gas-phase dissociative electron attachment e⁻ + WO2(OtBu)2 → WO2(OtBu)⁻ + OtBu by r2SCAN-D4//ωB97X-D3(BJ) (remark: not checked against measurements) -> 0 K thermochemical threshold energy 2.96 eV
ordered Mg0.75Cd0.25Te (space group P-43m), Pb_Mg defect, alloy with ordered site occupancies by HSE06 (remark: spin-orbit coupling matters here, and is left out; the host's gap may be too narrow) -> (1+/2+) level relative to the valence band maximum 0.31 eV, (1+/2+) level's depth below the conduction band minimum 2.45 eV, (0/1+) level relative to the valence band maximum 0.82 eV, (0/1+) level's depth below the conduction band minimum 1.93 eV
reaction (CH3)2NNH2* → N(CH3)2* + NH2* on Ru(0001) precovered with 1.3 dmbd per nm², 1.59 nm² cell, dmbd: 2,3-dimethylbutadiene by optB88-vdW//rev-vdW-DF2 (remark: the same calculation in rev-vdW-DF2 missed its lab check on clean surfaces' barriers; any barrier to entering the layer is left out) -> Ea,app (from the gas-phase reactant) -1.13 eV
C (space group Fd-3m), Be on C's site next to a vacancy of C, charge -2, spin 1, about C3v symmetry, nucleus: C with 4 C at 1.54 Å, 2.46 Å from the atom with the most spin, mean of 6 alike by r2SCAN on HSE06 geometries -> ∫(ρ↑ − ρ↓) dV over the atom's Voronoi cell 0.028 electrons
Mg4/4H-SiC(0001):H (one H on each top-layer Si), not reacted with the substrate by rev-vdW-DF2 (remark: the same calculation in r2SCAN+rVV10 missed its lab check; a larger cell may hold a lower, longer shape; the flat form may be barely stable, or a saddle) -> energy of the non-flat (heaped or upright) geometry referenced to the flat-lying geometry -0.30 eV
non-crystalline Ga2O3, O atom (bonded to 3 Ga; 2.67 Å from the defect) at an O vacancy holding one H (charge +1; as H on metal; the missing O was bonded to 3 Ga; nearest metals Ga at 1.9 Å, Ga at 2.1 Å, Ga at 2.1 Å, Ga at 3.0 Å and Ga at 3.2 Å) by r2SCAN (remark: not checked against measurements; a learned potential made the glass; without the cell's charged background, about 0.2 eV higher per unit of positive charge; with the core hole its sign may differ) -> initial-state O 1s core-level binding energy shift relative to the O average in the defect-free film -0.22 eV, defect-induced initial-state shift in the O 1s binding energy of the same atom 0.09 eV
HfZrO4 (space group Pc), F on O's site next to La on Zr's site, polar orthorhombic phase, Hf and Zr in alternate (001) planes, charge +1, spin 1/2, on the O site with 2 Hf and 1 Zr at a mean 2.11 Å, about C1 symmetry, nucleus: F with 2 Hf at 2.11 to 2.19 Å and 1 La at 2.47 Å, part of the defect, 3.42 Å from the atom with the most spin by HSE06 (remark: a lower, rearranged state exists; in a test radical the isotropic part was over 25% off the all-electron value) -> smallest-magnitude principal value of the ¹⁹F hyperfine tensor -0.64 MHz, ¹⁹F principal hyperfine coupling constant (intermediate in magnitude) -1.53 MHz, principal value of A(¹⁹F) with the largest magnitude 2.79 MHz, core-polarization contribution to the isotropic ¹⁹F hyperfine constant -0.07 MHz
decomposition of SiH4* to SiH3* + H* over Ni/Si-terminated NiSi(111) in the presence of coadsorbed CO (8.6 nm⁻²), in-plane cell area 1.16 nm² by harmonic transition-state theory on optB88-vdW//rev-vdW-DF2 (remark: the same calculation in rev-vdW-DF2 missed its lab check on clean surfaces' barriers; the surface itself rearranges; the layer rearranges into a higher form than its reference, and a lower one may exist; the barrier may be too low, as DFT didn't follow the whole path) -> log10 of the forward rate constant in s⁻¹ at 200 °C -2.7, log10 of the forward rate constant in s⁻¹ at 300 °C -0.3, log10 of the forward rate constant in s⁻¹ at 400 °C 1.4, 300 °C reverse rate constant per site at unit coverages, log10(k/s⁻¹) -2.3, log10(reaction probability per collision from the gas) at 300 °C, site blocking by the layer ignored -11.6
reaction Ir(C2H4)2(acac)* → Ir(CH3C(O)CC(CH3)O)(C2H4)2* + H* on Ir(111) precovered with 6.2 CH3 per nm², 1.61 nm² cell, acac: acetylacetonate by harmonic transition-state theory on RPBE//rev-vdW-DF2 (remark: may be too fast, as any rise to the separated fragments isn't counted) -> log10(reaction probability per collision from the gas) at 300 °C, site blocking by the layer ignored -44.3
W (space group Pm-3n), He migration by the interstitial mechanism, under 1 bar of He, as if the solution stayed dilute and no compound formed by r2SCAN+rVV10 + harmonic transition-state theory on rescaled r2SCAN geometries and vibrations (remark: not checked against measurements; rough, as the barrier is comparable to kT) -> log10 permeability in atoms/(m·s) at 100 °C -63.4, log10 permeability in atoms/(m·s) at 400 °C -28.0, log10 permeability in atoms/(m·s) at 800 °C -11.5
w-AlN with 2.08% As on the anion sublattice, unstressed, Al48N47As simulation cell, collective (uniform) polarization switching through a layered hexagonal intermediate structure by HSE06 on r2SCAN+rVV10 geometries -> calculated band gap (at the transition state) 4.18 eV
GaAlSb2 (space group P-4m2), Ca on Ga's site, an ordered alloy, in the growth that favours it most, with chemical potentials relative to the elements of -2.25 eV for Ca and -0.41 eV for Ga by r2SCAN+rVV10 with HSE06 band edges (remark: not checked against measurements) -> formation energy at the VBM for charge state -1 2.43 eV, defect formation enthalpy with the Fermi energy at midgap 1.88 eV